Calculated properties

formula	system	functional	remark	result
β-Si₃N₄(0001) (6.0 NH₂/nm², 6.0 NH/nm²)	Hf atom (in Cl4H5HfN3Ta; bonded to 3 N, and to 4 N of the surface) of the adsorbed product of the step Hf-N-H* + TaCl5 → Hf-N-TaCl4* + HCl (earlier: HfCl4 binds at N-H and loses Cl as HCl, then NH3 replaces the grafted group's Cl with NH2, releasing HCl (three times)), coverage 0.67 per nm²	PBEsol ΔSCF on r2SCAN+rVV10 geometries	not checked against measurements; the product may have lower forms; less sure for a transition metal in a compound	core-level Hf 4f7/2 binding-energy shift (relative to Hf bonded to 4 Cl in gaseous HfCl4) -4.86 eV
Ru(0001) surface with a 1/4 ML p(2×2) oxygen adlayer in hcp hollow sites	Hf atom (bonded to 4 F, and to O of the surface) of intact adsorbed HfF4, coverage 0.99 per nm²	PBEsol ΔSCF on r2SCAN+rVV10 geometries	not checked against measurements; less sure for a transition metal in a compound	core-level Hf 4f7/2 binding-energy shift (relative to Hf bonded to 4 F in gaseous HfF4, after adding the adsorbate-free surface's work function) -3.38 eV
hydroxylated monoclinic HfO2(-111), with 2.3 terminal OH and 2.3 bridging OH per nm²	surface Hf atom (bonded to 7 O; 1.8 Å below the adsorbate-free surface's top heavy atom) beside reacted SiMe3(OMe) (split into C3H9Si (on O) and CH3O (on Hf)), coverage 0.76 per nm²	PBEsol ΔSCF on r2SCAN+rVV10 geometries	its lab check passed, but had no case like this; other products may be lower; less sure for a transition metal in a compound	core-level Hf 4f7/2 binding-energy shift (relative to the substrate's own line) 0.16 eV
dried a-SiO₂ slab with a free OH coverage of 1.4 nm⁻² and strained Si exposed at the surface	Hf atom (in F2Hf; bonded to 2 F, and to 3 O of the surface) of reacted HfF4 (split into F2Hf (on O) and 2 × F (on Si)), coverage 0.69 per nm²	r2SCAN ΔSCF on r2SCAN+rVV10 geometries	not checked against measurements; one small patch, and a learned potential made the glass; the surface is metastable, as it has a lower form; other products may be lower; less sure for a transition metal in a compound	core-level Hf 4f7/2 binding-energy shift (relative to Hf bonded to 4 F in gaseous HfF4) -2.06 eV; initial-state part of the Hf 4f7/2 shift (relative to Hf bonded to 4 F in gaseous HfF4) -0.68 eV; final-state (screening) part of the Hf 4f7/2 shift (relative to Hf bonded to 4 F in gaseous HfF4) -1.38 eV
clean (100) surface of TiN	Hf atom (in C6H18HfN3; bonded to 3 N, and to N of the surface) of the adsorbed product of the step Hf(NMe2)4 → Hf(NMe2)3* + NMe2*, coverage 0.86 per nm²	r2SCAN ΔSCF on r2SCAN+rVV10 geometries	not checked against measurements; the program warned about the relaxation's electronic state; the product may have lower forms; less sure for a transition metal in a compound	core-level Hf 4f7/2 binding-energy shift (relative to Hf bonded to 4 N in gaseous Hf(NMe2)4, after adding the adsorbate-free surface's work function) -1.96 eV; initial-state part of the Hf 4f7/2 shift (relative to Hf bonded to 4 N in gaseous Hf(NMe2)4, after adding the adsorbate-free surface's work function) 0.77 eV; final-state (screening) part of the Hf 4f7/2 shift (relative to Hf bonded to 4 N in gaseous Hf(NMe2)4, after adding the adsorbate-free surface's work function) -2.73 eV